Computed values

crystal; system; functional; shortest bond from adsorbate Rh to surface Rh [Å]; shortest bond from adsorbate C to surface Rh [Å]; shortest bond from adsorbate Cl to surface Rh [Å]; Rh-C bond length within the adsorbate [Å]; C-O bond length within the adsorbate [Å]; Rh-Cl bond length within the adsorbate [Å]
RhCl(CO) on I/Rh(111) at an I precoverage of 4.0 atoms/nm²; slab area 1.01 × 10⁻¹⁴ cm² per cell; rev-vdW-DF2; 2.50; 2.00; 2.44; 1.95; 1.19; 2.39